First-principles data

Cu1 I2 O2 Sr2 [I4/mmm] by r²SCAN+rVV10 => isochoric specific heat at 298 K 0.305 J/(g K)
Zn3GaAlSe6 [R3] by r²SCAN => isochoric specific heat at 298 K 0.335 J/(g K)
Ca3ScRhO6 [R-3c] by r²SCAN => isochoric specific heat at 298 K 0.600 J/(g K)
Au1 F16 H4 Sb2 [P1̄] by r²SCAN+rVV10 => isochoric specific heat at 298 K 0.551 J/(g K)
Ag1 Cu1 Hg1 S4 Si1 [I4̄] by r²SCAN => isochoric specific heat at 298 K 0.338 J/(g K)
La1 O3 Y1 [Ibca] by r²SCAN => isochoric specific heat at 298 K 0.380 J/(g K)
Be1 Te2 Zn1 [P4̄m2] by r²SCAN+rVV10 => isochoric specific heat at 298 K 0.273 J/(g K)
Ruddlesden–Popper Sr₃Ti₂O₇ [I4/mmm] by r²SCAN => isochoric specific heat at 298 K 0.517 J/(g K)